ordered Sn0.5Si0.5O2 in #65, -1% biaxial strain in the (001) plane | DFT (r2SCAN) | low-frequency dielectric constant 12.6